[r2SCAN+rVV10] Tl2CeUS4 (P2/m): mean electron effective mass = 3.50 m_e
[r2SCAN+rVV10] TaTl₃SeS₃ (R3m): formation energy = -0.76 eV/atom
[DFT (r2SCAN)] In₂Nb (P4/mmm): mean Bader basin volume (Nb) = 18.5 Å³, mean Bader basin volume (In) = 23.2 Å³
[r2SCAN+rVV10] ErTeI (Pmmn): band centre from the valence band top (filled shells, I 5p) = -2.30 eV
[DFT (r2SCAN)] Ta6VMo5 (Immm): elastic constant (C11) = 329 GPa, elastic constant (C12) = 152 GPa, elastic constant (C13) = 194 GPa, elastic constant (C22) = 384 GPa, elastic constant (C23) = 148 GPa, elastic constant (C33) = 338 GPa
[DFT (r2SCAN)] ordered PbZr₀.₄Ti₀.₆O₃ (Pmm2): mean Bader basin volume (Pb) = 20.4 Å³, mean Bader basin volume (Zr) = 10.1 Å³, mean Bader basin volume (Ti) = 7.3 Å³, mean Bader basin volume (O) = 13.2 Å³
[DFT (r2SCAN)] PtNi₅Mn₂ (Pbam): magnetisation = 1.35 T, spin polarisation at Fermi level = -32 %
[r2SCAN shifted to the HSE06 gap+SOC] PbBaI₄ (C2/m): refractive index at 589 nm (nearly perpendicular to the bc plane) = 2.29, refractive index at 589 nm (at 8° from c) = 2.35, refractive index at 589 nm (along b) = 2.42